Computed values

[r2SCAN] orthorhombic La3In2 (space group Immm), biaxial ε_∥ = -2.4%, (010) plane (remark: without LO-TO splitting): ω_max(Γ) = 152 cm⁻¹